First-principles data

W₃Rh₅ (space group Amm2); PET-MAD-S 1.6 (machine-learned potential); B0: 257 GPa
Ba4SiP (space group P4/mmm); MACE-MPA-0 (machine-learned potential); B0: 28 GPa
BeCu₂SiTe₄ (space group I4̄2m); PET-OMAD-S (machine-learned potential); B0: 59 GPa
Ag₂TlBiI₄Br₂ (space group P1); MACE-MPA-0+D3(BJ) (machine-learned potential); B0: 16 GPa
LaYCuZn (space group P4mm); HSE06; B0: 55 GPa
CaTl₂Br₄ (space group C2/m); SevenNet-l3i5 (machine-learned potential); B0: 14 GPa
ZrCuSn (space group P63mc); PBEsol; B0: 119 GPa
Li₂AgPSe₄ (space group I4̄2m); SevenNet-0 (machine-learned potential); B0: 26 GPa